Calculated properties

1. non-crystalline InGaZnO4, Ga atom (neighbours O at 1.83, 1.85 and 1.89 Å; nearest metal Ga at 3.10 Å; 2.04 Å from the defect) with the most spin in its sphere at an O vacancy (charge +1; the missing O was bonded to 1 In and 3 Ga; nearest metals Ga at 2.0 Å, Ga at 2.3 Å, Ga at 2.4 Å, In at 2.5 Å and Ga at 3.7 Å): HSE06 on r2SCAN geometries (remark: a learned potential made the glass; it may ionize in a larger cell; this form is never the stable one in HSE06) l = 0 component of the spin population in the atom's PAW augmentation sphere 0.126 electrons, p-projected spin density integrated over the atomic PAW sphere 0.105 electrons, atomic d spin population ρ_d within the PAW radius 0.006 electrons